{"compound": "rhombohedral Ba2O6SrU", "space_group": "R-3", "system": "Ba-site vacancy (V_{Ba}), at the chemical potential limit most favorable to the defect", "method": "r2SCAN with HSE06 band edges", "remark": "The perfect crystal gains by a distortion that a defect or a carrier set off in another calculation, so it is probably unstable at 0 K, and these numbers are for the undistorted form", "formation energy with Fermi level at valence band top (charge 0) [eV]": 3.69, "formation energy with Fermi level at valence band top (charge -1) [eV]": 4.52, "formation energy with Fermi level at valence band top (charge -2) [eV]": 5.43}
{"compound": "AgCuCdSiSe4", "space_group": "I-4", "system": "F on Se's site, in the growth that favours it most", "method": "r2SCAN with HSE06 band edges", "formation energy with Fermi level in mid gap [eV]": 1.26}
{"compound": "corundum (aluminum oxide)", "system": "defect pair of a La-on-Al substitution and a Ca-on-Al substitution (La_{Al}–Ca_{Al})", "method": "HSE06", "remark": "the host may rearrange around Ca_Al–La_Al(+1)", "binding energy (positive if they attract) (Ca_Al(0) + La_Al(+1) → Ca_Al–La_Al(+1)) [eV]": 0.67}
{"compound": "normal spinel magnesium orthotitanate", "system": "Cl-on-O substitution (Cl_{O}), at the chemical potential limit most favorable to the defect", "method": "r2SCAN with HSE06 band edges", "remark": "further charges may be stable", "formation energy with Fermi level at valence band top (charge +1) [eV]": -2.16, "formation energy with Fermi level at valence band top (charge 0) [eV]": 1.95}
{"compound": "CuAlS0.75Se1.25", "space_group": "I-42d", "system": "random mixed crystal", "method": "r2SCAN", "mixing energy [meV/atom]": 7.3, "interaction parameter [eV per shared site]": 0.062, "density [g/cm³]": 4.36, "volume above Vegard's law [%]": -0.1}
{"compound": "Y3In5", "space_group": "Cmcm", "system": "(110) surface, ending in In over In and 2 Y", "method": "r2SCAN", "outer atoms move out from slab middle (In) [Å]": 0.01}
{"compound": "ScV0.75As0.25O4", "space_group": "I4_1/amd", "system": "random mixed crystal", "method": "HSE06", "calculated band gap [eV]": 4.43}
{"compound": "orthorhombic yttrium(III) selenide (Y2Se3)", "space_group": "Fddd", "system": "(103) facet, Y2Se3 termination above Y2Se3", "method": "r2SCAN+rVV10", "tensile surface stress averaged over directions [N/m]": 0.6}
{"compound": "rhombohedral CmI3", "space_group": "R-3", "method": "r2SCAN+rVV10", "volume [Å³/atom]": 43.9}
{"compound": "L12 hafnium trialuminide", "space_group": "Pm-3m", "system": "(110) facet, a half layer of HfAl termination above 2 Al", "method": "r2SCAN", "surface energy [J/m2]": 1.46}
{"compound": "rhombohedral manganese(III) sulfide (Mn2S3)", "space_group": "R-3", "system": "(11-26) facet, 3 S termination above 4 Mn", "method": "r2SCAN", "work function [eV]": 5.42}
{"compound": "Ca2MgWO6", "space_group": "P21/c", "system": "F on O's site, site 4e at 0.26 0.72 0.45", "method": "r2SCAN with HSE06 band edges", "remark": "further charges may be stable", "unpaired electrons (charge +1)": 0.00, "unpaired electrons (charge 0)": 1}
{"compound": "cubic O8Sr6Zr", "space_group": "Fm-3m", "system": "Nb-on-Zr substitution (Nb_{Zr})", "method": "HSE06", "transition level above valence band (+1/0) [eV]": 4.31, "transition level below conduction band (+1/0) [eV]": 0.99, "transition level above valence band (0/-1) [eV]": 4.98, "transition level below conduction band (0/-1) [eV]": 0.32, "transition level above valence band (-1/-2) [eV]": 5.28, "transition level below conduction band (-1/-2) [eV]": 0.02}
{"compound": "orthorhombic Ba3O4Sr", "space_group": "Cmmm", "system": "O-site vacancy (V_{O}), 4i position, fractional coordinates 0, 0.26, 0", "method": "r2SCAN with HSE06 band edges", "remark": "further charges may be stable", "unpaired electrons (charge +2)": 0.00, "unpaired electrons (charge +1)": 1}
{"compound": "orthorhombic Ge5Rh3Y2", "space_group": "Ibam", "system": "(101) facet, Rh termination above Ge", "method": "r2SCAN", "surface energy [J/m2]": 1.09}
{"compound": "tetragonal AsCuGa2Te2", "space_group": "I-4m2", "system": "Cu-site vacancy (V_{Cu}), at the chemical potential limit most favorable to the defect", "method": "r2SCAN+rVV10 with HSE06 band edges", "formation energy with Fermi level at valence band top (charge 0) [eV]": 0.25, "formation energy with Fermi level at valence band top (charge -1) [eV]": 0.28}
{"compound": "tetragonal Al2SmZn2", "space_group": "I4/mmm", "system": "(001) facet, a half layer of Sm termination above Zn", "method": "r2SCAN", "tensile surface stress averaged over directions [N/m]": 0.4}
{"compound": "Pb2MgWO6", "space_group": "Fm-3m", "system": "(100) surface, ending in half a plane of Pb2O2 over MgWO4, from the bulk band edges", "method": "r2SCAN", "electron affinity [eV]": 3.05}
{"compound": "Sc2Se2S", "space_group": "C2/m", "system": "Fe on Sc's site, site 4g at 0 0.34 0", "method": "r2SCAN with HSE06 band edges", "transition level above valence band (+1/0) [eV]": 0.01, "transition level below conduction band (+1/0) [eV]": 1.51, "transition level above valence band (0/-1) [eV]": 0.89, "transition level below conduction band (0/-1) [eV]": 0.64}
{"compound": "monoclinic CuMnTe4", "space_group": "P2/m", "system": "(001) facet, a half layer of Cu termination above Te", "method": "r2SCAN+rVV10", "outer atoms move out from slab middle (Cu) [Å]": -2.09}
{"compound": "Zn0.756Sn0.244S", "space_group": "F-43m", "system": "random mixed crystal", "method": "r2SCAN", "remark": "The cell didn't keep the structure that is given, since its atoms moved up to 1.7 Å from their sites, so its values are those of a distorted form", "volume [Å³/atom]": 21.6}
{"compound": "ZnAl1.5Ga0.5O4", "space_group": "Fd-3m", "system": "random mixed crystal", "method": "HSE06", "calculated band gap [eV]": 5.56}
{"compound": "tetragonal MnO6Sr2Te", "space_group": "I4/m", "system": "(121) facet, a half layer of Te termination above SrO", "method": "r2SCAN+U", "filled surface states above valence top [eV]": 0.38, "empty surface states below conduction bottom [eV]": 0.54, "tensile surface stress averaged over directions [N/m]": 1.2}
{"compound": "Sr6Y2Al4O15", "space_group": "C2", "system": "(100) surface, ending in O over O and Al, from the bulk band edges", "method": "HSE06", "electron affinity [eV]": 1.46}